DFT results

r2SCAN with HSE06 band edges gives Be vacancy in Cd4BeS5 (space group I-4) (in the growth that favours it most) (remark: further charges may be stable) a formation energy with Fermi level at valence band top (charge +4) of 0.98 eV, a formation energy with Fermi level at valence band top (charge +3) of 1.03 eV, a formation energy with Fermi level at valence band top (charge +2) of 1.03 eV, a formation energy with Fermi level at valence band top (charge 0) of 2.51 eV, a formation energy with Fermi level at valence band top (charge -1) of 3.41 eV and a formation energy with Fermi level at valence band top (charge -2) of 4.69 eV. r2SCAN with HSE06 band edges gives S-site F in Ag2MgSiSe3S (space group Cm) (in the growth regime where the defect forms most readily) a formation energy with Fermi level at valence band top (charge +1) of 0.75 eV and a formation energy with Fermi level at valence band top (charge -1) of 3.12 eV.